DFT results

formula, space group, method, largest paramagnetic-state d-shell local moment at long times [Bohr magnetons], highest instantaneous on-site magnetic moment of the d electrons [Bohr magnetons], effective mass enhancement
VPdN2, I-42d, PBEsol+DMFT, 0.161, 1.557, 1.229